Relaxed structures from a DFT study of these cases:
- solid C12H36AsClN2Si4 (SMILES C[Si](C)(C)N([As](Cl)N([Si](C)(C)C)[Si](C)(C)C)[Si](C)(C)C); molecular crystal
- gaseous C12H36AsClN2Si4 (SMILES C[Si](C)(C)N([As](Cl)N([Si](C)(C)C)[Si](C)(C)C)[Si](C)(C)C)

They can include metastable forms, forms that only their symmetry keeps from distorting, and reference structures, such as a clean host or a free molecule. Many lattices were held, and may come from another functional.

The crystal (C12H36AsClN2Si4), relaxed in rev-vdW-DF2 with the lattice free:
{"group": "Pbca", "cell": {"a": 13.045, "b": 16.503, "c": 20.612}, "sites": [["As", "8c", 0.2456, 0.1604, 0.6375], ["C", "8c", 0.0139, 0.7496, 0.7977], ["C", "8c", 0.0266, 0.1568, 0.927], ["C", "8c", 0.0423, 0.0721, 0.7665], ["C", "8c", 0.0578, 0.5947, 0.4464], ["C", "8c", 0.0585, 0.6542, 0.1791], ["C", "8c", 0.0924, 0.0429, 0.5712], ["C", "8c", 0.1062, 0.7342, 0.9874], ["C", "8c", 0.1478, 0.0076, 0.1767], ["C", "8c", 0.1525, 0.1287, 0.4467], ["C", "8c", 0.1617, 0.5638, 0.8101], ["C", "8c", 0.2326, 0.6951, 0.2768], ["C", "8c", 0.2465, 0.033, 0.986], ["Cl", "8c", 0.2111, 0.2074, 0.1078], ["H", "8c", 0.0006, 0.6914, 0.3216], ["H", "8c", 0.0125, 0.1206, 0.0751], ["H", "8c", 0.0185, 0.1726, 0.3374], ["H", "8c", 0.0214, 0.2009, 0.8872], ["H", "8c", 0.0349, 0.7065, 0.8362], ["H", "8c", 0.0377, 0.0962, 0.9057], ["H", "8c", 0.0396, 0.7194, 0.9565], ["H", "8c", 0.0409, 0.0024, 0.5437], ["H", "8c", 0.0417, 0.5313, 0.4594], ["H", "8c", 0.0471, 0.0962, 0.5859], ["H", "8c", 0.0494, 0.5975, 0.207], ["H", "8c", 0.0598, 0.2305, 0.7232], ["H", "8c", 0.0672, 0.0123, 0.7848], ["H", "8c", 0.0692, 0.0779, 0.716], ["H", "8c", 0.0813, 0.1186, 0.7957], ["H", "8c", 0.0923, 0.0947, 0.4207], ["H", "8c", 0.095, 0.1708, 0.9564], ["H", "8c", 0.1058, 0.6411, 0.1363], ["H", "8c", 0.1106, 0.6892, 0.0267], ["H", "8c", 0.115, 0.0097, 0.6153], ["H", "8c", 0.1171, 0.0066, 0.127], ["H", "8c", 0.1175, 0.5952, 0.4085], ["H", "8c", 0.1182, 0.1854, 0.4648], ["H", "8c", 0.12, 0.0633, 0.2006], ["H", "8c", 0.1342, 0.5058, 0.8305], ["H", "8c", 0.1442, 0.6116, 0.8457], ["H", "8c", 0.1763, 0.7283, 0.9578], ["H", "8c", 0.1873, 0.5712, 0.9725], ["H", "8c", 0.1975, 0.0277, 0.9429], ["H", "8c", 0.2033, 0.1834, 0.2434], ["H", "8c", 0.2036, 0.0656, 0.0239], ["H", "8c", 0.2119, 0.1449, 0.411], ["H", "8c", 0.2148, 0.6375, 0.3018], ["H", "8c", 0.2319, 0.0132, 0.1737], ["H", "8c", 0.2417, 0.239, 0.3138], ["H", "8c", 0.2458, 0.5597, 0.8058], ["N", "8c", 0.1397, 0.674, 0.6926], ["N", "8c", 0.2007, 0.6227, 0.5588], ["Si", "8c", 0.0891, 0.6597, 0.519], ["Si", "8c", 0.102, 0.5799, 0.7278], ["Si", "8c", 0.1148, 0.7337, 0.2339], ["Si", "8c", 0.2039, 0.0669, 0.5158]]}

A free molecule (1 As, 12 C, 1 Cl, 36 H, 2 N and 4 Si atoms), relaxed in rev-vdW-DF2:
56
pbc="F F F"
H 3.197 -1.294 -0.847
H 3.038 -1.963 -2.486
H 3.083 -3.054 -1.087
H 0.333 -4.426 -1.239
H 0.473 -3.902 -2.932
H -1.005 -3.542 -2.006
H -0.727 -0.598 -2.888
H 0.808 -1.021 -3.663
H 0.745 0.315 -2.482
H 1.585 -0.803 3.046
H 1.028 -2.207 3.98
H -0.131 -0.937 3.519
H -1.976 -3.153 2.027
H -0.839 -4.327 2.733
H -1.142 -4.332 0.979
H 1.902 -4.261 0.537
H 2.042 -4.182 2.302
H 2.877 -2.976 1.302
H -3.273 0.654 -2.267
H -4.216 2.11 -1.89
H -3.988 0.865 -0.646
H -3.05 3.115 1.181
H -3.404 4.263 -0.135
H -1.835 4.322 0.697
H -0.55 3.98 -2.287
H -2.164 3.758 -2.996
H -0.927 2.493 -3.19
H 1.419 3.649 -1.097
H 1.883 4.14 0.545
H 0.243 4.473 -0.039
H 2.161 0.063 0.945
H 3.024 1.627 0.981
H 2.491 0.939 -0.57
H -0.673 2.921 2.606
H 1.054 2.731 3.009
H -0.023 1.311 2.968
Cl -2.303 -0.362 1.996
N 0.186 -1.473 0.183
N -0.742 1.337 -0.222
As -1.369 -0.428 -0.101
C 2.712 -2.083 -1.44
C 0.093 -3.611 -1.939
C 0.357 -0.688 -2.712
C 0.745 -1.503 3.179
C -1.025 -3.679 1.86
C 1.954 -3.568 1.389
C -3.49 1.389 -1.476
C -2.612 3.643 0.318
C -1.334 3.238 -2.488
C 1.055 3.733 -0.061
C 2.215 1.059 0.49
C 0.205 2.268 2.479
Si 0.833 -1.964 -1.402
Si 0.418 -2.497 1.618
Si -1.986 2.392 -0.94
Si 0.626 2.044 0.663
